Calculated properties

Within r2SCAN meta-GGA, TiSrLi2O4 in I-42m is found to have a volume of 12.0 Å³/atom.
SnLi2O3 in Cmmm was studied in DFT (PBEsol), where its lowest optical phonon at the zone centre (negative if imaginary) equals 225.9 cm⁻¹, its mean electronic relative permittivity equals 3.720 and its long-wavelength refractive index (mean over directions) equals 1.929.